Simulation summary

| compound | case | theory | remark | Rh 3d5/2 XPS peak position on a Fermi-referenced binding-energy scale calibrated with one measured line [eV] | Rh 3d5/2 binding energy shift relative to the substrate peak [eV] | ΔBE_initial(Rh 3d5/2) vs. substrate peak [eV] | core-hole screening contribution to the Rh 3d5/2 BE shift relative to the substrate signal [eV] |
|---|---|---|---|---|---|---|---|
| uncovered (111) face of rhodium | surface Rh atom (bonded to 9 Rh, and to Mg of the adsorbate; level with the adsorbate-free surface's top heavy atom; one of 3 alike) beside reacted MgCp2 (split into C5H5Mg (on Rh) and C5H5 (on Rh)), coverage 1.01 per nm² | r2SCAN ΔSCF on r2SCAN+rVV10 geometries | its lab check passed, but had no case like this; other products may be lower | 306.80 | -0.42 | -0.51 | 0.09 |